According to LAK, Zr substituting for Sn in chalcopyrite CdSnAs2 (space group I-42d) (25% Zr) has a computed widest gap in the density of states around EF of 0.915 eV and a computed energy separation between the highest filled and lowest empty states of 0.915 eV. When undoped CdSnAs2 (chalcopyrite, I-42d) is measured, the band gap is 0.26 eV (0 K).

At the r2SCAN level, Ge on the Ga site (site 1 of 2) in ordered FeGa0.5Al0.5 (space group Pm-3m, No. 221) (1 in 8) shows an a-axis length of 5.866 angstrom and a per-atom volume change ΔV/V0 of -0.224 %.

According to HSE06, a (010)-oriented surface of FeBi2HfO6 (space group P21/c, No. 14) (9.0 Å film) has an average nearest-neighbor distance of 2.057 angstrom, a height difference between the highest and lowest nuclei in the film of 8.016 angstrom and a minimum distance between any two atoms of 1.932 angstrom.

According to PBEsol, substitutional Mg (site 1 of 2) in Ge (germanium) (space group P43212, No. 96) (1 in 48) has a ΔE_sub of 1.05 eV.